Calculated properties

## gas-phase dissociative electron attachment e⁻ + SiMe2(OtBu) → SiMe(OtBu) + CH3⁻
CCSD(T)//ωB97X-D3(BJ) results
remark: not checked against measurements
0 K thermochemical limit for the reaction: 2.12 eV

## RuCp2 adsorbed on bare 4H-SiC(11-20), coverage 0.93 per nm², intact
RPBE-D3//r²SCAN+rVV10 results
remark: the same calculation in r2SCAN+rVV10 missed its lab check; partly dissociated, with a bond stretched by over 18%
adsorbate binding energy E$_b$ (more negative = stronger binding): -2.86 eV

## vanadium aluminum carbide in P6$_3$/mmc, vacancy-mediated migration of Nb, replacing aluminum, with an aluminum-site vacancy as its partner
r2SCAN results
remark: this method missed its lab check; diffusion in real samples may be far faster
diffusion activation energy at the equilibrium vacancy concentration, bulk Al reference: 4.19 eV

## titanium nitride in Fm$\bar{3}$m, vacancy-mediated migration of Cd, replacing titanium, with a titanium-site vacancy as its partner
r2SCAN results
remark: this method missed its lab check
extrinsic diffusion activation energy (fixed vacancy concentration): 3.52 eV

## cobalt disilicide in Fm$\bar{3}$m, random substitution of silicon by tin, concentration 18% on the silicon sublattice, 12.1 per 100 sites overall, frozen ions, orientationally averaged
PBEsol + Kubo-Greenwood results
remark: over 15% unsure, as the sampled cells differ
electrical resistivity in the T → 0 limit: 24.9 micro-ohm cm
ratio of residual resistivity ρ$_0$ to defect content: 2.1 μΩ cm per % of sites

## tetragonal strontium titanate in I4/mcm, $\mathrm{Co_{Ti}}$ center, spin-polarized, total moment 1 μB at charge state 0 and 2 μB at charge state -1, not the lowest-energy structure but a metastable one at charge state -1
DD-r²SCAN results
remark: the spin is unsure; a lower electronic state was found; depends on the cell's size; may include a distortion of the host itself; such values missed their lab check
vertical luminescence energy for conduction-band electron capture, initial defect charge 0: 1.20 eV
vertical absorption energy for exciting an electron from the defect at charge -1 to the conduction band: 3.51 eV
vertical emission energy for radiative capture of a hole by the defect in charge state -1: 0.25 eV
vertical excitation energy from the VBM to the defect level, initial charge state 0: 2.56 eV

## the product complex of the gas-phase ligand exchange ZrHF3 + SiH4 → ZrH2F2 + SiH3F, singlet
ωB97X-D3(BJ) results
relative entropy at 298 K and 1 bar (vs. separated reactants): -118.3 J/(mol K)
q$_{Hirshfeld}$ (first reactant fragment): -0.09 e

## a-In–Ga–Zn–O with cation ratio In:Ga:Zn = 3:1:1, O atom (bonded to 2 In and 1 Zn; 3.83 Å from the defect) at interstitial H (charge -1; as a hydroxyl; nearest metals Zn at 2.4 Å, In at 2.6 Å, Ga at 2.6 Å, In at 2.7 Å and In at 2.9 Å)
r2SCAN results
remark: not checked against measurements; a learned potential made the glass; metals trap two of the electrons, and in HSE06 such forms are almost never as stable as charge +1; includes a lasting rearrangement of the glass; without the cell's charged background, about 0.2 eV higher per unit of positive charge; with the core hole its sign may differ
initial-state contribution to the O 1s binding energy shift from the average over O atoms in the defect-free film: -0.46 eV
O 1s BE shift (initial state only, same atom, defective minus pristine): -0.78 eV

## Cl-adsorbed diamond(100) (θ = 2.0 Cl/nm², clean starting surface: 2×1, symmetric dimers), periodic surface cell, 1.01 nm² in area
r²SCAN+rVV10 results
remark: from a provisional projection; r2SCAN+rVV10's magnetism here may be an artefact
mean ICOHP of the intact C–C back bonds before modification, for surface C bonded to 1 Cl of the added atoms: -12.84 eV
ICOHP_avg,after of retained C–C back bonds for surface C coordinated by 1 added Cl: -10.07 eV

## trinickel silicide in Pm$\bar{3}$m, $\mathrm{He_{i}}$ center, helium pressure of 1 bar, provided no compound is formed
PBEsol on rescaled r²SCAN geometries results
remark: not checked against measurements
common logarithm of the equilibrium He-to-host atom ratio in solid solution at 100 °C: -74.0
common logarithm of the equilibrium He-to-host atom ratio in solid solution at 400 °C: -43.7
common logarithm of the equilibrium He-to-host atom ratio in solid solution at 800 °C: -29.7

## reaction HCOOH* → HCO* + OH* on Rh(111) precovered with 1.3 hfac per nm², 1.57 nm² cell, hfac: hexafluoroacetylacetonate
harmonic transition-state theory on optB88-vdW//rev-vdW-DF2 results
remark: the same calculation in rev-vdW-DF2 missed its lab check on clean surfaces' barriers; the barrier may be too high, as the path starts above the reactants' lowest state; any barrier to entering the layer is left out
log10(s$_r$) at 300 °C, with s$_r$ the reactive sticking coefficient without blocking by the layer: -1.2

## HZO in Pc, ($\mathrm{Y_{Zr}}$–$\mathrm{Va_{O}}$) defect complex, polar orthorhombic phase, Hf and Zr in alternate (001) planes, charge +2, spin 1/2, on the O site with 1 Hf and 2 Zr at a mean 2.11 Å, about C1 symmetry, nucleus: Y with 7 O at 2.18 to 2.79 Å, part of the defect, 2.35 Å from the atom with the most spin
r²SCAN on HSE06 geometries results
remark: the isotropic part lacks core polarization
isotropic part of the ⁸⁹Y hyperfine tensor: 0.99 MHz
anisotropic ⁸⁹Y hyperfine parameter b (A∥ = a + 2b): -0.67 MHz

## non-crystalline Ga-Zn oxide of metal composition Ga:Zn = 1:2, O atom (bonded to 1 Ga and 2 Zn; 3.04 Å from the defect) at an O vacancy (charge 0; the missing O was bonded to 1 Ga and 2 Zn; nearest metals Zn at 1.6 Å, Zn at 1.6 Å, Ga at 1.6 Å, Zn at 3.3 Å and Zn at 3.4 Å)
LAK on r²SCAN geometries results
remark: such values missed their lab check; a learned potential made the glass; the sign means little, as η is near 1
NQCC C_Q for ¹⁷O: 4.70 MHz

## (100) germanium with a 2×1 dimer reconstruction and every dimer atom singly H-terminated, etch step (*Ge)GeBr3 → *GeBr + GeBr2(g) (GeBr2 leaving; once the site has reacted with 2 HBr), simulation box with 1.28 nm² in-plane area
r²SCAN+rVV10 results
remark: the saddle covers only part of the step
Ge-Br distance at the transition state (a bond that the reaction forms): 2.95 Å
scissile Ge–Br bond length in the transition structure: 2.56 Å
scissile Ge–Ge bond length in the transition-state geometry: 3.01 Å

## monoclinic hafnium oxide in P2$_1$/c, ($\mathrm{La_{Hf}}$–$\mathrm{S_{O}}$) defect complex, charge 0, spin 1/2, on the O site with 3 Hf at a mean 2.08 Å, about C1 symmetry, nucleus: La with 6 O at 2.24 to 2.45 Å and 1 S at 2.94 Å, part of the defect, 2.94 Å from the atom with the most spin
PBEsol on HSE06 geometries results
remark: this charge is never the stable one; the isotropic part lacks core polarization
isotropic HFCC for lanthanum-139: 36.8 MHz
¹³⁹La dipolar hyperfine term A$_{dip}$ (A∥ = A$_{iso}$ + 2A_dip): 16.6 MHz

## gas-phase formation of SnClF and SiClF$_3$ from SnCl$_2$ and SiF$_4$ via ligand exchange
transition-state theory with Eckart tunneling on ωB97M-V//ωB97X-D3(BJ) results
remark: not checked against measurements
log₁₀[k$_∞$(100 °C)/(cm³ molec⁻¹ s⁻¹)]: -22.2
log₁₀[k$_∞$(200 °C)/(cm³ molec⁻¹ s⁻¹)]: -20.5
log₁₀[k$_∞$(300 °C)/(cm³ molec⁻¹ s⁻¹)]: -19.4
log₁₀[k$_∞$(400 °C)/(cm³ molec⁻¹ s⁻¹)]: -18.6